DFT results

rev-vdW-DF2 predicts that Fe_4/m-HfO2(-111) with 2.3 terminal OH/nm² and 2.3 bridging OH/nm² (lowest-energy structure found, unreacted with the surface) (remark: the same calculation in r2SCAN+rVV10 missed its lab check) has a binding energy per atom relative to isolated adatoms (positive = bound) of 1.22 eV, an E_f/atom, referenced to the bulk metal of 2.00 eV, an average binding energy per atom of the supported cluster, free-atom reference (positive = bound) of 3.04 eV and an energy cost of dividing into two surface-bound clusters with 2 and 2 atoms of 1.78 eV. RPBE gives Cu_5/F-TiN(111) (full F layer on the next N sites) (lowest-energy structure found, unreacted with the surface) (remark: the same calculation in r2SCAN+rVV10 missed its lab check; the intact adatom is only metastable; the program warned about an electronic state; an idealized termination; the flat form isn't level) a binding energy per atom relative to isolated adatoms (positive = bound) of 1.52 eV and an energy cost of splitting off one atom as an isolated adatom of 1.96 eV. RPBE gives Ag_5 on W(110)-(2×1)-O (0.5 ML, threefold hollow sites) (lowest-energy structure found, unreacted with the surface) (remark: the same calculation in r2SCAN+rVV10 missed its lab check; a larger cell may hold a lower, longer shape; a cluster fell apart in this method; the flat form isn't level) a binding energy per atom relative to isolated adatoms (positive = bound) of 0.04 eV, an energy cost of splitting off one atom as an isolated adatom of 0.06 eV, an E_f/atom, referenced to the bulk metal of 0.36 eV, an average binding energy per atom of the supported cluster, free-atom reference (positive = bound) of 1.66 eV and an energy cost of dividing into two surface-bound clusters with 3 and 2 atoms of -0.19 eV. r2SCAN+rVV10 gives a cluster of 3 Sb atoms on the 2×1-reconstructed Si(100) surface with one H adsorbed on each dimer atom (lowest-energy structure found, unreacted with the surface) (remark: this method missed its lab check; rests on an intact structure that is metastable against reacting with the surface) a binding energy per atom relative to isolated adatoms (positive = bound) of 1.65 eV, an energy cost of splitting off one atom as an isolated adatom of 2.30 eV and an average binding energy per atom of the supported cluster, free-atom reference (positive = bound) of 1.87 eV. RPBE predicts that Mn_3 cluster adsorbed on Ag(111) (lowest-energy structure found, unreacted with the surface) (remark: the same calculation in r2SCAN+rVV10 missed its lab check) has a binding energy per atom relative to isolated adatoms (positive = bound) of 0.39 eV, an energy cost of splitting off one atom as an isolated adatom of 0.84 eV and an average binding energy per atom of the supported cluster, free-atom reference (positive = bound) of 1.80 eV.